First-principles data

A P dopant on a Ti site in calcium titanium oxide CaTi2O4 (Cmcm, no. 63) (12.5% P doping) was studied in BEEF-vdW, where its density of states within about 0.4 eV of the Fermi energy equals 0.384 states/eV per atom. Within PBEsol, a neutral In-on-Cu antisite in CuInTe2 (copper indium telluride) (R3m, no. 160) (cell size N_atoms = 28) is found to have a density of states within about 0.4 eV of the Fermi energy of 0.282 states/eV per atom. Within PBEsol, a neutral Fe-site vacancy in intermetallic FePd3Au (C2/c, no. 15) (cell size N_atoms = 30) is found to have a density of states within about 0.4 eV of the Fermi energy of 0.873 states/eV per atom, a spin polarisation in the vicinity of the Fermi level of -39.94 %, a total spin magnetic moment of the cell of 20.38 Bohr magnetons and a maximum site-projected spin moment of 3.300 Bohr magnetons. Within r2SCAN, Y4Au4Si3Ge (Cm) (remark: doubtful: the average over energy may be far from the value at the Fermi level itself, and can even change the other way) is found to have a density of states within about 0.4 eV of the Fermi energy of 0.367 states/eV per atom. A Hf dopant on a Ta site (site 3 of 4) in ordered Ta0.8Nb0.2N (Cm, no. 8) (1 of 12 replaced) was studied in HSE06, where its density of states within about 0.4 eV of the Fermi energy equals 0.188 states/eV per atom. Within r2SCAN, a neutral O-site vacancy in barium niobium oxide Ba3Nb4O12 (Im-3m, no. 229) (cell size N_atoms = 38) (remark: doubtful) is found to have a density of states within about 0.4 eV of the Fermi energy of 0.254 states/eV per atom. S6Se2Sn3Ta (Pm, no. 6) was studied in vdW-DF2, where its density of states within about 0.4 eV of the Fermi energy equals 0.182 states/eV per atom. A Pb dopant on a Sn site in intermetallic Sr2Pt4Ga3Sn (P-4m2, no. 115) (1 of 4 replaced) was studied in r2SCAN, where its density of states within about 0.4 eV of the Fermi energy equals 0.454 states/eV per atom. Within SOGGA, a Sn dopant on a Ga site (next to 1 N) in AlAs3Ga7N5 (P3m1, no. 156) (1 of 14 replaced) is found to have a density of states within about 0.4 eV of the Fermi energy of 0.088 states/eV per atom. Within r2SCAN+SOC, Sn substituting for In in La2Ag4InGa3 (P-4m2) (1 in 4) is found to have a density of states within about 0.4 eV of the Fermi energy of 0.543 states/eV per atom. A Sn dopant on a Si site in PSiTe2Y4 (P2/m, no. 10) (1 of 4 replaced) was studied in BEEF-vdW, where its density of states within about 0.4 eV of the Fermi energy equals 0.299 states/eV per atom. A Ni dopant on a Pd site (4-fold site) in yttrium palladium rhodium germanide Y2Pd3RhGe4 (C222, no. 21) (1 of 9 replaced) was studied in PBEsol (remark: doubtful: it relaxed to a cell whose proportions differ from the given one's by over 8%), where its density of states within about 0.4 eV of the Fermi energy equals 0.506 states/eV per atom. Within r2SCAN, a neutral Sc-site vacancy (next to 1 Ga and 5 Te) in scandium gallium telluride Sc5GaTe4 (I4/m, no. 87) (cell size N_atoms = 30) is found to have a density of states within about 0.4 eV of the Fermi energy of 0.394 states/eV per atom. A neutral Sc-site vacancy (12-fold site) in intermetallic Sc3CoIn2 (P4/mmm, no. 123) (cell size N_atoms = 24) was studied in r2SCAN+rVV10 (remark: doubtful), where its density of states within about 0.4 eV of the Fermi energy equals 0.416 states/eV per atom. the yttrium manganese iron germanide YMnFeGe2 (F222, no. 22) was studied in PBEsol, where its density of states within about 0.4 eV of the Fermi energy equals 0.631 states/eV per atom, its spin polarisation in the vicinity of the Fermi level equals -21.95 %, its maximum site-projected spin moment equals 2.232 Bohr magnetons and its ΔE_mix vs. I4/mmm YMn2Ge2 and I4/mmm YFe2Ge2 equals -12.47 meV per atom. Within optB86b-vdW, a Bi dopant on a Hf site in scandium hafnium nitride ScHf2N3 (P-3m1, no. 164) (1 of 8 replaced) is found to have a density of states within about 0.4 eV of the Fermi energy of 0.257 states/eV per atom.